{"compound": "YMnSi", "space_group": "P4/nmm", "system": "neutral Mn vacancy, Mn-rich", "method": "DFT (r2SCAN)", "formation energy of the unrelaxed defect [eV]": 1.86, "net moment change [μ_B]": 4.4}
{"compound": "PdCo8S8", "space_group": "Fm-3m, cubic", "system": "V_Co[0], Co-rich conditions", "method": "DFT (r2SCAN)", "formation energy of the unrelaxed defect [eV]": 0.81, "net moment change [μ_B]": 0.3}
{"compound": "V2Ba2O7", "space_group": "P-1, triclinic", "system": "Vac_V[0], 2i site at (0.23, 0.4, 0.6), V-rich conditions", "method": "DFT (r2SCAN)", "formation energy of the unrelaxed defect [eV]": 16.77, "net moment change [μ_B]": 1}
{"compound": "Al8C3N4", "space_group": "R-3m, rhombohedral", "system": "V_N[0], 6c site (0, 0, 0.1), under N-rich conditions", "method": "DFT (r2SCAN)", "formation energy of the unrelaxed defect [eV]": 4.95}
{"compound": "Pt2Sr", "space_group": "Fd-3m, cubic", "system": "V_Pt[0], Pt-rich conditions", "method": "DFT (r2SCAN)", "formation energy of the unrelaxed defect [eV]": 2.25, "net moment change [μ_B]": 0.0}
{"compound": "Zn2MgN2", "space_group": "P-3m1, trigonal", "system": "V_Mg[0], Mg-rich conditions", "method": "DFT (r2SCAN)", "formation energy of the unrelaxed defect [eV]": 5.32, "net moment change [μ_B]": 0.0}
{"compound": "Nd2La2H", "space_group": "P4/mmm, tetragonal", "system": "V_Nd[0], under Nd-rich growth conditions, 1a site at x = 0, y = 0, z = 0", "method": "r²SCAN+rVV10", "formation energy of the unrelaxed defect [eV]": 1.69}
{"compound": "B6P", "space_group": "R-3m", "system": "neutral B vacancy, site 18h at 0.1 0.9 0.38, B-rich", "method": "DFT (r2SCAN)", "formation energy of the unrelaxed defect [eV]": 5.82, "net moment change [μ_B]": 1}
{"compound": "Nb5Ba2O9", "space_group": "P4/mmm, tetragonal", "system": "V_Nb[0], 2h site at (0.5, 0.5, 0.34), Nb-rich conditions", "method": "DFT (r2SCAN)", "formation energy of the unrelaxed defect [eV]": 4.25, "net moment change [μ_B]": 0.0}
{"compound": "ordered Mg0.9375Zn0.0625O", "space_group": "P4/mmm, tetragonal", "system": "V_Mg[0], Wyck. 1b, frac. coords. 0 0 0.5, Mg-rich environment", "method": "DFT (r2SCAN)", "formation energy of the unrelaxed defect [eV]": 9.29, "net moment change [μ_B]": 2}
{"compound": "AlGaAg2O4", "space_group": "P-3m1, trigonal", "system": "V_O[0], 2d site at (1/3, 2/3, 0.08), O-rich limit", "method": "DFT (r2SCAN)", "formation energy of the unrelaxed defect [eV]": 4.55, "net moment change [μ_B]": 0.0}
{"compound": "Ir3Cr", "space_group": "Pm-3m, cubic", "system": "V_Cr[0], Cr-rich conditions", "method": "DFT (r2SCAN)", "formation energy of the unrelaxed defect [eV]": 3.24, "net moment change [μ_B]": -3.3}